Mg4SnGeSi2N8 (P1); rVV10 (remark: doubtful: it includes the strain energy of another functional's geometry); ΔH_mix relative to Mg2GeSiN4 (Pc) and Mg2SnSiN4 (Pc) 1.065 meV per atom